First-principles data

Calculations on LaCo<sub>2</sub>In<sub>2</sub>B (P4/mmm) with DFT-HSE06 yield a density of states within about 0.2 eV of the Fermi energy of 0.328 states/eV per atom, a spin polarisation of the electronic states near the Fermi level of -2.98 % and a maximum atom-resolved spin moment of 1.661 μB.